{"formula": "the gas-phase reaction Bi(vinyl)3 → BiH(vinyl)2 + C2H2", "xc": "ωB97M-V//PBE0-D3(BJ)", "remark": "not checked against measurements", "reaction enthalpy ΔHr at T = 298 K [kJ mol⁻¹]": 152.6, "Gibbs free energy of reaction at 298 K and 1 bar [kJ mol⁻¹]": 105, "Gibbs free energy of reaction at 500 K and 1 bar [kJ mol⁻¹]": 71, "Gibbs free energy of reaction at 700 K and 1 bar [kJ mol⁻¹]": 37}
{"formula": "0.8 HF/nm² adsorbed on hydroxylated monoclinic ZrO2(-111) with an initial bridging-OH coverage of 4.5 nm⁻²", "case": "reaction HF(g) → HF(surface, split or whole), A = 1.33 nm² per surface cell", "xc": "RPBE//r2SCAN+rVV10", "remark": "not checked against measurements; a rebuilt layer, which a real surface needn't reach", "coverage-averaged reaction energy, 0 → this coverage [eV]": -1.36}
{"formula": "neutral Ni atom interacting with a neutral Zn atom in vacuum", "case": "state: lowest found, ratio: interaction energy / unscreened nuclear repulsion energy", "xc": "scalar-relativistic r2SCAN", "remark": "not checked against measurements", "screening function Φ(R = 0.6 Å)": 0.0343, "screening function Φ(R = 0.7 Å)": 0.0237, "screening function Φ(R = 0.8 Å)": 0.0163, "screening function Φ(R = 0.9 Å)": 0.0110, "screening function Φ(R = 1 Å)": 0.00746, "screening function Φ(R = 1.1 Å)": 0.00505}
{"formula": "SiH2I2 adsorbed on Si-terminated HfSi(210) (axes b < c < a)", "xc": "rev-vdW-DF2", "remark": "some starts fell apart, so it may be short-lived", "d_min(Si–Hf), adsorbate Si to surface Hf [Å]": 2.66, "shortest adsorbate-surface Si-Si bond length [Å]": 2.77, "d_min(H–Hf), adsorbate H to surface Hf [Å]": 1.98, "d_min(I–Hf), adsorbate I to surface Hf [Å]": 3.02, "maximum I-Si bond length within the adsorbate [Å]": 2.73, "maximum Si-H bond length within the adsorbate [Å]": 1.65}
{"formula": "α-cristobalite SiO2(101) with 4.9 Q3 silanols (single Si-OH) per nm²", "case": "reaction O-H* + SiH2I2 → O-SiH2I* + HI (first ligand exchange), lateral cell area of 1.63 nm²", "xc": "transition-state theory on ωB97M-V//r2SCAN+rVV10 with a CCSD(T) cluster correction", "remark": "r2SCAN+rVV10 missed its lab check on barriers", "log10 k_ads→TS (k in s⁻¹) at 300 °C": 4.5, "log10 k_ads→TS (k in s⁻¹) at 400 °C": 5.6}
{"formula": "cubic diamond (C)", "case": "B_i migration, path: the lowest for long-range travel, charge -1", "xc": "HSE06", "remark": "the same calculation in r2SCAN missed its lab check", "pressure derivative of the migration barrier, dE_m/dP [Å^3]": -0.7, "biaxial strain sensitivity of the activation energy for migration, (001) plane, tension positive, signed minimum over orientations [meV/%]": -249, "strain derivative of the migration barrier for biaxial strain in the (001) plane (tensile positive), maximum over orientations [meV/%]": 244, "lowest (signed) strain coefficient of the migration energy among orientations, under uniaxial tension along [110] [meV/%]": -150, "upper limit over orientations of the slope of hopping barrier versus tensile strain, uniaxial loading along [110] [meV/%]": 203}
{"formula": "monoclinic InGaZnO4 (indium gallium zinc oxide)", "sg": "P2/m", "case": "complex of a substitutional Al impurity at the Zn site and an In-site vacancy, Ga and Zn ordered in rows, charge -1, spin 1/2, on the In site with 6 O at a mean 2.19 Å, about Cs symmetry, nucleus: O with 1 Zn at 2.02 Å and 2 In at 2.22 to 2.23 Å, with the most spin", "xc": "HSE06", "¹⁷O HFC principal value Aii (lowest in magnitude) [MHz]": 81.9, "¹⁷O principal hyperfine coupling constant (middle by magnitude) [MHz]": 82.9, "¹⁷O HFC principal value Aii (greatest in magnitude) [MHz]": -317, "core correction A1c to the ¹⁷O Fermi-contact hyperfine coupling [MHz]": 115}
{"formula": "gas-phase reaction GaMe2(OMe) → GaMe2 + OMe", "xc": "a collision-limit estimate on ωB97M(2)//PBE0-D3(BJ)", "remark": "not checked against measurements", "log10 of an upper bound on the high-pressure rate constant in s⁻¹ at 200 °C": -25.9, "log10 of an upper bound on the high-pressure rate constant in s⁻¹ at 300 °C": -18.2, "log10 of an upper bound on the high-pressure rate constant in s⁻¹ at 400 °C": -12.7}
{"formula": "anatase TiO2 co-doped with 1 Y substituting for Ti and 1 interstitial H per 8 formula units", "case": "lowest-energy configuration found, zero stress, space group P1, axes of the ideal anatase cell with a ≤ b", "xc": "r2SCAN+rVV10", "remark": "this method missed its lab check; the cell is polar, so this may be a frozen ferroelectric's response", "soft phonon frequency for polarization along a [1/cm]": 265, "polar soft-mode frequency ωSM along b [1/cm]": 50, "soft-mode frequency along the c axis [1/cm]": 274, "fractional soft-mode contribution to ε_ion along a": 0.17, "proportion of the ionic dielectric response along b arising from the soft phonon": 0.40, "ratio of the soft-mode dielectric strength to the ionic permittivity along c": 0.15}
{"formula": "theta-CuAl2", "case": "substitutional Pd impurity at the Al site", "xc": "r2SCAN", "remark": "not checked against measurements", "lowest principal value of the force dipole tensor (positive when it dilates the crystal) [eV]": -5.9, "middle principal value of the elastic dipole tensor Pij (positive = expands the crystal) [eV]": -1.1, "maximum eigenvalue of the elastic dipole tensor Pij (positive = expansive) [eV]": 1.5}
{"formula": "B impurity in a Σ13 [001](510) symmetric tilt boundary of BCC Mo", "case": "interstitial site, solute coverage 3.95 atoms/nm²", "xc": "LAK + Landauer transport", "remark": "the same calculation in r2SCAN missed its lab check on pure metals' clean boundaries; may not be converged", "added area-specific resistance vs. the undoped boundary [fΩ m²]": 0.092, "RA [fΩ m²]": 0.717, "electron reflection coefficient R (mean) [%]": 46.1, "Landauer conductance per unit area [×10¹⁵ S/m²]": 0.6435}
{"formula": "polar orthorhombic (Pca21) Hf0.5Zr0.5O2 with Sc on 6.25% of the cation sites and compensating vacancies on 1.56% of the O sites", "case": "(111) film, -2% biaxial strain, Hf15Zr15Sc2O63 SQS cell, homogeneous polarization switching via Pbcm with O crossing the cation planes", "xc": "r2SCAN+rVV10", "remark": "not checked against measurements", "transition-state energy for polarization switching, relative to the initial polar state [meV per formula unit]": 136.9, "energy of the switched state relative to the initial state, with the dopant sites unchanged [meV per formula unit]": 8.9, "Ps along c (ΔP/2) [μC/cm²]": 65.7, "out-of-plane Ps [μC/cm²]": 39.1}
{"formula": "gas-phase ion-pair formation e⁻ + GeH3(NMe2) → GeH2(NMe2)⁺ + H⁻ + e⁻", "xc": "B2GP-PLYP-D3(BJ)//ωB97X-D3(BJ)", "remark": "not checked against measurements", "thermochemical threshold at 0 K [eV]": 9.13}
{"formula": "Ti-site Re in amorphous TiN", "case": "avg. over sites", "xc": "r2SCAN", "remark": "a learned potential made the glass", "Bader charge of Re [e]": 0.79, "Bader region volume of the Re atom [Å^3]": 16.6, "Re magnetic moment [μ_B]": 0.0, "NN distance around Re [Å]": 2.00}
{"formula": "OCH3 adsorbed on bare Cu(111)", "case": "coverage 1.14 per nm², intact", "xc": "rev-vdW-DF2", "remark": "the same calculation in r2SCAN+rVV10 missed its lab check", "adsorption energy (negative if bound) [eV]": -2.61}
{"formula": "cyclo[C(CH2CH3)(SiI)CHCHCHCH](ad) → C2H5C5H4(ad) + SiI(ad) on NiSi2(111) (Si-terminated)", "xc": "optB88-vdW//rev-vdW-DF2", "remark": "the same calculation in rev-vdW-DF2 missed its lab check", "activation energy from the adsorbed reactant [eV]": 0.65}